Computed values

According to DFT-r2SCAN, MoRh2Pt (Pmm2, #25) (ε = +2.25% along [010], all other strain components zero) has a mean nearest-neighbour distance of 2.721 Å, a shortest Mo–X distance (X in the first shell) of 2.709 Å and a maximum first-shell bond length around molybdenum of 2.786 Å.

According to DFT-PBEsol, Nb5W4Co (P4/mmm) has a volume of 16.0 Å3/atom.

According to DFT-r2SCAN, Pb4ZnSeTe4 (I4/mmm) has a calculated density of 7.502 g cm⁻³, a mean nearest-neighbour distance of 2.873 Å, an a of 4.594 Å, a cell parameter along the c axis of 31.11 Å and a mean bond length between the Zn site and its 6 nearest neighbours of 3.045 Å.

According to DFT-HSE06, AgNi8CuSn2 (P3m1, #156) (remark: doubtful: it includes the strain energy of another functional's geometry) has a formation energy per atom of 0.08 eV/atom.

According to SCAN, Cs2PbZn2S4 (C2/m, #12) has a direction-averaged hole mass m_h (harmonic mean) of 1.193 mₑ.

According to TASK, Rb2CaSe2O8 (R-3m, #166) ((0001) in-plane biaxial strain of -2.25%, no out-of-plane cell relaxation) (remark: doubtful) has a direction-averaged hole mass m_h (harmonic mean) of 4.272 mₑ.

According to DFT-HSE06, Fe5Ga (P4/mmm) has an average DOS within approximately ±0.2 eV of the Fermi level of 0.296 states/eV per atom, a spin polarization near the Fermi level of -34.71 % and a largest atomic spin magnetic moment of 2.892 μ_B.

According to EAM (force field), FeAu9Cu2 (P4/mmm, #123) has a G_Hill of 40.51 GPa, a Hill Young's modulus E_H of 112.3 GPa, a stiffness matrix element C11 of 196.4 GPa, a stiffness matrix element C12 of 150.0 GPa, a stiffness matrix element C13 of 149.0 GPa and a stiffness matrix element C33 of 195.0 GPa.

According to DFT (LDA), Sc4PdCu2Ga (R-3m, #166) (+1% isotropic strain within the (11-20) plane) has a calculated band gap E_g of 0.00 eV.

According to WC, LiLu2NbO6 (P2_1/c, #14) has a calculated band gap E_g of 3.52 eV.

According to DFT-PBEsol, Na3Ba3P2Bi (P-62m, #189) (pressurized to 3 GPa) has a direction-averaged hole mass m_h (harmonic mean) of 0.293 mₑ.

At the PET-MAD-S 1.6+D3(BJ) (machine-learned potential) level, SiCl3 (R-3, #148) shows a volume of 28.6 Å3/atom.